Computed values

* calcium selenate (Cmce, #64): the RPA on two polymorphs RPA correction to ΔE relative to the starting polymorph 0.0 meV per atom, RPA relative energy (starting structure as zero) 0.0 meV per atom, additional stabilization from the RPA relative to the starting structure 0.0 meV per atom